{"formula": "D022 tantalum trialuminide (1 0 0)", "sg": "No. 139", "case": "7.7 Å thick film", "xc": "GGA-PBE", "γ_surf [J/m²]": 1.98}
{"formula": "Sn3Si", "sg": "Fmm2", "xc": "r²SCAN", "VRH shear modulus G [GPa]": 25.19, "E_VRH [GPa]": 64.14, "ΔH_mix from the I4/mmm end members Si and Sn [meV per atom]": 92.39}
{"formula": "ThAu", "sg": "Cmcm", "case": "Ba substituting for Th, 1 in 12", "xc": "r²SCAN", "substitutional energy [eV]": 0.58}
{"formula": "rubidium bromide", "case": "(001)-oriented slab, thickness ≈ 10 Å, Ag substituted for the outermost Rb", "xc": "GGA-PBEsol", "EA [eV]": 5.49}
{"formula": "Hf3 Se4 Te4 Zr1", "sg": "No. 8", "xc": "rSCAN", "density of states within about 0.4 eV of the Fermi energy [states/eV per atom]": 0.169}
{"formula": "Mg1 Ni1", "sg": "No. 221", "case": "Pt-for-Ni substitution (Pt_Ni), 1/16 substitution", "xc": "GGA-PBEsol", "density of states within about 0.4 eV of the Fermi energy [states/eV per atom]": 0.472}
{"formula": "C2 Ge3 Si5", "sg": "No. 160", "case": "neutral interstitial H atom (H_i), 30 atoms per supercell", "xc": "GGA-PBEsol", "density of states within about 0.4 eV of the Fermi energy [states/eV per atom]": 0.148}
{"formula": "Pb5SSe4", "sg": "Immm", "xc": "GGA-PBE", "remark": "without LO-TO splitting", "highest-frequency Γ mode without LO–TO splitting [cm-1]": 180}
{"formula": "Ga4 Mg1 O8 Zn1", "sg": "No. 216", "case": "neutral Zn-on-Ga antisite defect (Zn_Ga), 28 atoms per supercell", "xc": "PBE+D3", "total spin magnetic moment of the cell [μ_B]": 1, "largest single-site spin moment (m_max) [μ_B]": 0.115}
{"formula": "Co2 Si2 Zr1 (1 0 0)", "sg": "No. 139", "case": "9.3 Å thick film", "xc": "rev-vdW-DF2", "workfunction [eV]": 4.73}
{"formula": "Ge2 Sc2 Se1 Te4 (0 1 0)", "sg": "No. 8", "case": "8.6 Å thick film", "xc": "r²SCAN", "⟨d_NN⟩ [Å]": 2.705, "film thickness t from the outermost nuclear positions [Å]": 6.636, "shortest interatomic distance d_min [Å]": 2.523}
{"formula": "CoSi", "case": "(001) film, about 9 Å thick, with Pd for the outermost Co", "xc": "DFT-LDA", "DOS at the Fermi level [states/eV per atom]": 0.352}
{"formula": "Ho3 N4 Sc1", "sg": "No. 221", "xc": "r²SCAN", "remark": "not the ground state", "computed HOMO-LUMO gap [eV]": 0.000}
{"formula": "PtPdTe4", "sg": "P21/c", "case": "neutral Te vacancy (next to 1 Pd, 2 Pt and 1 Te), 24-atom cell, from the pure elements", "xc": "optB88-vdW", "remark": "doubtful: it includes the strain energy of another functional's geometry", "defect formation enthalpy ΔH_f [eV]": 1.33}
{"formula": "In6 S1 Se4 Te1", "sg": "No. 8", "case": "2D sheet, 1 monolayer", "xc": "SevenNet-l3i5+D3(BJ) (machine-learned potential)", "E_form [eV/atom]": -0.41}
{"formula": "Pb6 S1 Se2 Te3 (0 1 0)", "sg": "No. 12", "case": "6.6 Å thick film", "xc": "GGA-PBE", "workfunction [eV]": 4.37}
{"formula": "Si4 Ta1 Ti1", "sg": "No. 11", "case": "Bi-for-Si substitution (Bi_Si) (site 2 of 4), 12.5% Bi-doped", "xc": "DFT-LDA", "density of states within about 0.4 eV of the Fermi energy [states/eV per atom]": 0.481}
{"formula": "CaEu", "sg": "P-6m2", "case": "(11-20) surface, 11.7 Å film", "xc": "GGA-PBE", "⟨d_NN⟩ [Å]": 3.830, "film thickness t from the outermost nuclear positions [Å]": 9.983, "shortest interatomic distance d_min [Å]": 3.789}
{"formula": "silver indium disulfide (11-20)", "sg": "No. 156", "case": "8.2 Å thick film", "xc": "DFT-LDA", "ionization energy [eV]": 5.79}
{"formula": "C5 N1 Nb2 Ta2 V2", "sg": "No. 6", "xc": "GGA-PBE", "remark": "doubtful: it includes the strain energy of another functional's geometry", "mixing energy relative to TaNbVN3 and TaNbVC3 in the P-6 structure [meV per atom]": -2.203}
{"formula": "Co4 Rh1", "sg": "No. 87", "xc": "GGA-PBEsol", "a-axis lattice constant [Å]": 5.615, "c [Å]": 3.548, "volumetric mass density [g/cm³]": 10.05, "⟨d_NN⟩ [Å]": 2.454, "shortest interatomic distance d_min [Å]": 2.438}
{"formula": "Mg2 O3 Zn1", "sg": "No. 187", "case": "Au-for-Mg substitution (Au_Mg) (site 3 of 3), 1/16 substitution", "xc": "LAK", "total spin magnetic moment of the cell [μ_B]": 1, "largest single-site spin moment (m_max) [μ_B]": 0.485}
{"formula": "Ga3 In1 S4", "sg": "No. 156", "case": "Br-for-S substitution (Br_S) (site 3 of 4), 1/16 substitution", "xc": "rev-vdW-DF2", "substitutional energy [eV]": 0.81}
{"formula": "S1 Se3 Ti2", "sg": "No. 156", "case": "As-for-Se substitution (As_Se) (site 2 of 3), 1/12 substitution", "xc": "DFT-LDA", "density of states within about 0.4 eV of the Fermi energy [states/eV per atom]": 0.352}